Within r2SCAN+rVV10, polar orthorhombic (Pca21) ZrO$_2$ with La on 12.5% of the cation sites and compensating vacancies on 3.12% of the O sites, with the dopants filling adjacent cation planes in turn, normal to the polar phase's b axis (stress-free, Zr28La4O62 cell, uniform polarization reversal through the tetragonal structure) (remark: not checked against measurements; the tetragonal structure is distorted; the reversed state isn't stable) is found to have a barrier to reach the tetragonal phase of 11.3 meV per formula unit.
polar orthorhombic (Pca21) ZrO2 with La on 12.5% of the cation sites, Si on 6.25% of the cation sites and compensating vacancies on 3.12% of the O sites (stress-free, one quasi-random Zr26La4Si2O62 cell, uniform polarization reversal through the tetragonal structure) was studied in HSE06 on r2SCAN+rVV10 geometries (remark: not checked against measurements; the polar phase is strongly distorted; the tetragonal structure is distorted; the reversed state isn't stable), where its barrier to reach the tetragonal phase equals 8.6 meV per formula unit.
the polar Pca2₁ phase of ZrO$_2$ with 6.25 cat.% Al and compensating vacancies on 1.56% of O sites ((111) film at +1% biaxial strain, one quasi-random Zr30Al2O63 cell, uniform polarization reversal through the tetragonal structure) was studied in r2SCAN+rVV10 (remark: not checked against measurements; the reversed state isn't stable), where its barrier to reach the tetragonal phase equals 14.0 meV per formula unit.
La,Y-codoped polar orthorhombic (Pca2_1) ZrO$_2$ with La on 6.25% and Y on 6.25% of the cation sites and compensating vacancies on 3.12% of the O sites (stress-free, one quasi-random Zr28La2Y2O62 cell, uniform polarization reversal through the tetragonal structure) was studied in r2SCAN+rVV10 (remark: not checked against measurements; the polar phase is strongly distorted; the tetragonal structure is distorted; the reversed state isn't stable), where its barrier to reach the tetragonal phase equals 8.1 meV per formula unit.
polar orthorhombic (Pca21) ZrO2 with Al on 6.25% of the cation sites, Ga on 6.25% of the cation sites and compensating vacancies on 3.12% of the O sites (stress-free, one quasi-random Zr28Al2Ga2O62 cell, uniform polarization reversal through the tetragonal structure) was studied in r2SCAN+rVV10 (remark: not checked against measurements; the polar phase is strongly distorted; the tetragonal structure is distorted; the reversed state isn't stable), where its barrier to reach the tetragonal phase equals 5.6 meV per formula unit.
Within r2SCAN+rVV10, Al,Ga-codoped polar orthorhombic (Pca2_1) Hf$_{0.5}$Zr$_{0.5}$O$_2$ with Al on 6.25% and Ga on 6.25% of the cation sites and compensating vacancies on 3.12% of the O sites (stress-free, one quasi-random Hf14Zr14Al2Ga2O62 cell, uniform polarization reversal through the tetragonal structure) (remark: not checked against measurements; the polar phase is strongly distorted; the tetragonal structure is distorted; the reversed state isn't stable) is found to have a barrier to reach the tetragonal phase of 14.5 meV per formula unit.
the polar Pca2₁ phase of ZrO$_2$ with 3.12 cat.% Ba and compensating vacancies on 1.56% of O sites ((001) film at -2% biaxial strain, one quasi-random Zr31BaO63 cell, uniform polarization reversal through the tetragonal structure) was studied in r2SCAN+rVV10 (remark: not checked against measurements; the reversed state isn't stable), where its barrier to reach the tetragonal phase equals 43.1 meV per formula unit.
Si-substituted Pca2₁ ZrO$_2$, 6.25% of cation sites ((111) film at 0% biaxial strain, one quasi-random Zr30Si2O64 cell, uniform polarization reversal through the tetragonal structure) was studied in HSE06 on r2SCAN+rVV10 geometries (remark: not checked against measurements; the reversed state isn't stable), where its barrier to reach the tetragonal phase equals 7.2 meV per formula unit.
Within HSE06 on r2SCAN+rVV10 geometries, Gd,Ge-codoped polar orthorhombic (Pca2_1) HfO$_2$ with Gd on 12.5% and Ge on 6.25% of the cation sites and compensating vacancies on 3.12% of the O sites (stress-free, one quasi-random Hf26Gd4Ge2O62 cell, uniform polarization reversal through the tetragonal structure) (remark: not checked against measurements; the tetragonal structure is distorted; the reversed state isn't stable) is found to have a barrier to reach the tetragonal phase of 24.3 meV per formula unit.
polar orthorhombic (Pca21) Hf0.5Zr0.5O2 with Er on 18.8% of the cation sites and compensating vacancies on 4.69% of the O sites (stress-free, one quasi-random Hf13Zr13Er6O61 cell, uniform polarization reversal through the tetragonal structure) was studied in r2SCAN+rVV10 (remark: not checked against measurements; the polar phase is strongly distorted; a more distorted form of the stress-free polar phase is lower; the tetragonal structure is distorted; the reversed state isn't stable), where its barrier to reach the tetragonal phase equals 5.2 meV per formula unit.
the polar Pca2₁ phase of Hf$_{0.5}$Zr$_{0.5}$O$_2$ with 12.5 cat.% Nd and compensating vacancies on 3.12% of O sites (stress-free, one quasi-random Hf14Zr14Nd4O62 cell, uniform polarization reversal through the tetragonal structure) was studied in HSE06 on r2SCAN+rVV10 geometries (remark: not checked against measurements; the tetragonal structure is distorted; the reversed state isn't stable), where its barrier to reach the tetragonal phase equals 23.2 meV per formula unit.
Within r2SCAN+rVV10, polar orthorhombic (Pca21) ZrO2 with Ti on 25% of the cation sites (stress-free, one quasi-random Zr24Ti8O64 cell, uniform polarization reversal through the tetragonal structure) (remark: not checked against measurements; the tetragonal structure is distorted; the reversed state isn't stable) is found to have a barrier to reach the tetragonal phase of 8.7 meV per formula unit.
Within r2SCAN+rVV10, polar orthorhombic (Pca21) ZrO2 with Sr on 6.25% of the cation sites and compensating vacancies on 3.12% of the O sites (stress-free, one quasi-random Zr30Sr2O62 cell, uniform polarization reversal through the tetragonal structure) (remark: not checked against measurements; the tetragonal structure is distorted; the reversed state isn't stable) is found to have a barrier to reach the tetragonal phase of 22.9 meV per formula unit.
the polar Pca2₁ phase of ZrO$_2$ with 3.12 cat.% Mg and compensating vacancies on 1.56% of O sites ((111) film at +3% biaxial strain, one quasi-random Zr31MgO63 cell, uniform polarization reversal through the tetragonal structure) was studied in r2SCAN+rVV10 (remark: not checked against measurements; the polar phase is strongly distorted; the tetragonal structure is distorted; the reversed state isn't stable), where its barrier to reach the tetragonal phase equals 12.5 meV per formula unit.